First-principles data

* AlGaN$_2$ [P3m1]: GW (G0W0 from PBE) calculated band gap 4.30 eV
* Ga$_3$AlP$_4$ [P$\bar{4}$3m]: HSE06@PBE calculated band gap 2.26 eV
* SnCdSe$_2$ [P$\bar{6}$m2], at 1.5 GPa: DFT-LDA calculated band gap 0.00 eV
* InGa3As4 [P-43m]: HSE06+D3(BJ)-ATM calculated band gap 0.98 eV [experiment: In0.25Ga0.75As (alloy, F-43m): band gap 1.18 eV (film, strained on GaAs, optical measurement)]
* barium aluminum niobate [P4/mmm], at 7.5 GPa: DFT-LDA calculated band gap 0.23 eV
* Ni$_3$Co [R$\bar{3}$m]: WC calculated band gap 0.00 eV
* InAuTe$_2$, atomically thin sheet: HSE calculated band gap 0.00 eV
* Al$_2$GaAsSb$_2$ [Pm], sheared by +0.75% between the [010] and [100] axes: HSE06@PBE calculated band gap 1.03 eV
* Heusler MnCo$_2$Sb [Fm$\bar{3}$m]: rSCAN calculated band gap 0.00 eV
* Nb4WSi5 [R-3m], on the lattice of Hf4WSi5: r2SCAN+SOC calculated band gap 0.00 eV
* CdZnTe2 [R3m], -3.6% biaxial strain in the (0001) plane, other dimensions held: revTPSS calculated band gap 0.94 eV
* gallium phosphide [R$\bar{3}$m], (0001)-plane biaxial strain: +1.5%, cell clamped out of plane: GGA-PBE calculated band gap 0.88 eV [experiment: unstrained GaP (phase not stated): band gap 2.3 eV (indirect, approximate)]